1. gas-phase reaction GeH2Br2 → GeH2Br + Br: a collision-limit estimate on ωB97M(2)//PBE0-D3(BJ) (remark: not checked against measurements) log10 of an upper bound on the high-pressure rate constant in s⁻¹ (200 °C) -20.2, log10 of an upper bound on the high-pressure rate constant in s⁻¹ (300 °C) -13.8, log10 of an upper bound on the high-pressure rate constant in s⁻¹ (400 °C) -9.2
2. gas-phase reaction MoEt6 → MoEt5 + Et: a collision-limit estimate on r2SCAN-D4//PBE0-D3(BJ) (remark: not checked against measurements; at the collision or kT/h limit) log10 of an upper bound on the high-pressure rate constant in s⁻¹ (200 °C) 13.0, log10 of an upper bound on the high-pressure rate constant in s⁻¹ (300 °C) 13.1
3. the gas-phase reaction Mo(C2Me2)(CO)5 → Mo(CO)5 + butyne, C2Me2: 2-butyne, butyne: 2-butyne: a collision-limit estimate on PBE0-D3(BJ) (remark: not checked against measurements) log10 of an upper bound on the high-pressure rate constant in s⁻¹ (200 °C) 6.5, log10 of an upper bound on the high-pressure rate constant in s⁻¹ (300 °C) 8.5, log10 of an upper bound on the high-pressure rate constant in s⁻¹ (400 °C) 10.0
4. gas-phase reaction [ZnH(SMe)]2 → 2 ZnH(SMe): a collision-limit estimate on r2SCAN-D4//PBE0-D3(BJ) (remark: not checked against measurements) log10 of an upper bound on the high-pressure rate constant in s⁻¹ (200 °C) 5.4, log10 of an upper bound on the high-pressure rate constant in s⁻¹ (300 °C) 7.7, log10 of an upper bound on the high-pressure rate constant in s⁻¹ (400 °C) 9.3